Simulation summary

Within PBEsol ΔSCF on r2SCAN geometries, a beryllium-for-boron substitution complexed with a silicon-for-boron substitution (BeB–SiB) in cubic boron monoarsenide (charge 0, atom: Si with 4 As at 2.26 to 2.29 Å, part of the defect) (remark: such values missed their lab check; one k-point can split like atoms by about 0.3 eV; the frozen core may make Si's shifts 10 to 20% too large) is found to have a core-level Si 2p binding-energy shift (relative to Si on B's site at charge +1) of -0.42 eV.